Simulation summary

pristine W(110) after an uptake of 7.1 H atoms nm⁻², recoil ejection of W from the surface, kick along the outward normal to the W atom, which has 10 W-W and 3 W-H bonds to the surface and lies 1.07 Å below the highest atom, 0.85 nm² cell at 0 K, one trajectory after a recoil of 11.34 eV / r2SCAN molecular dynamics / backward pull on the W atom 16.19 fs into the trajectory 3.67 eV/Å / backward pull on the W atom 31.59 fs into the trajectory 3.40 eV/Å / backward pull on the W atom 49.19 fs into the trajectory 3.67 eV/Å / backward pull on the W atom 71.19 fs into the trajectory 3.86 eV/Å / backward pull on the W atom 95.39 fs into the trajectory 2.62 eV/Å / backward pull on the W atom 127.33 fs into the trajectory 1.91 eV/Å